DFT results

We ran MACE-MPA-0 (machine-learned potential) on HfSiN2O [Cm] and found that its bulk modulus B is 96 GPa.
We ran DFT-LDA on Mn3NRh [#221] (pressurized to 6 GPa) and found that its softest optical mode frequency at q = 0 (negative if unstable) is -122.0 cm^-1.
We ran GW (G0W0 from PBE) on AlBN2 [#156] (pressurized to 4 GPa) and found that its calculated band-gap energy is 5.55 eV.
When a 2D sheet of H2Mg2O3 is calculated with DFT (PBEsol), the softest optical mode frequency at q = 0 (negative if unstable) is 136.2 cm^-1.
We ran DFT (PBEsol) on N8Pb3Si3 [#146] and found that its crystallographic density Dx is 7.575 g/cm³, its average nearest-neighbor distance is 1.836 Å, its unit-cell parameter a is 9.811 Å, its c-axis lattice parameter is 6.452 Å and its Pb-site bond length averaged over the 4 nearest neighbours is 2.115 Å.
When HfO4Zr [#65] is calculated with PW91 (remark: without LO-TO splitting), the highest optical phonon frequency at Γ is 765 cm^-1.
When TaNbO4 [P21/c] (-1% biaxial strain in the (010) plane) is calculated with DFT (PBE), the average DOS within approximately ±0.4 eV of the Fermi level is 0.431 states/eV per atom, the energy relative to the unstrained structure is 2.043 meV atom⁻¹ and the mean biaxial stress (tension positive) is -2.550 GPa.
When CGeSi2 [#6] (biaxial ε∥ = -2.25%, (001) plane) is calculated with DFT (PBE), the average DOS within approximately ±0.4 eV of the Fermi level is 0.141 states/eV per atom, the energy relative to the unstrained structure is 13.47 meV atom⁻¹ and the mean biaxial stress (tension positive) is -6.282 GPa.